Computed values

r2SCAN ΔSCF on r2SCAN+rVV10 geometries gives an O atom (bonded to 3 Al of the surface) of reacted NO (split into N (on Al) and O (on Al)) on Al(111) (clean surface) (areal coverage of 0.91 per square nanometer) (remark: not checked against measurements; other products may be lower) a core-level O 1s binding-energy shift (relative to O bonded to 2 H in gaseous H2O, after adding the adsorbate-free surface's work function) of -4.88 eV, an initial-state part of the O 1s shift (relative to O bonded to 2 H in gaseous H2O, after adding the adsorbate-free surface's work function) of 0.23 eV and a final-state (screening) part of the O 1s shift (relative to O bonded to 2 H in gaseous H2O, after adding the adsorbate-free surface's work function) of -5.11 eV.
PBEsol ΔSCF on r2SCAN+rVV10 geometries gives an O atom (in ClMoO2; bonded to Mo) of reacted MoO2Cl2 (split into ClMoO2 (on O and Y) and Cl (on Y)) on bixbyite-phase Y2O3(111) after hydroxylation, with 3.1 OH/nm² in bridging positions (areal coverage of 0.52 per square nanometer) (remark: not checked against measurements; other products may be lower) a core-level O 1s binding-energy shift (relative to O bonded to Mo in gaseous MoO2Cl2) of -3.71 eV.
r2SCAN ΔSCF gives an O atom (neighbours In at 2.05 Å (which has 4 O), In at 2.20 Å (6 O), In at 2.45 Å (6 O), In at 2.49 Å (6 O); 2.19 Å from the defect) at an O vacancy (charge +2; the missing O was bonded to 2 In and 2 Zn; nearest metals In at 2.2 Å, Zn at 2.2 Å, In at 2.3 Å, Zn at 2.8 Å and Zn at 3.4 Å) in non-crystalline In-Zn oxide of metal composition In:Zn = 1:2 (remark: not checked against measurements; a learned potential made the glass; without the cell's charged background, about 0.2 eV higher per unit of positive charge) a core-level O 1s binding-energy shift (relative to its element's mean in the defect-free film) of 0.21 eV.
PBEsol ΔSCF on HSE06 geometries gives an O atom (bonded to 1 H at 1.00 Å, 1 Ga at 1.86 Å and 2 Zn at 2.13 to 2.28 Å; bonded to the added H; 6.8 Å into the amorphous InGaZnO4 from the interface) at W on Ga's site with added H (charge +4; 6.8 Å into the amorphous InGaZnO4 from the interface) in a stack of amorphous SiO2 film on amorphous InGaZnO4 (remark: atoms' shifts narrowly missed their lab check; one small model of the interface; includes a wider rearrangement of the stack; an unsure alignment) a core-level O 1s binding-energy shift (relative to the same atom without the defect) of 2.23 eV, an initial-state part of the O 1s shift (relative to the same atom without the defect) of 1.68 eV and a final-state (screening) part of the O 1s shift (relative to the same atom without the defect) of 0.55 eV.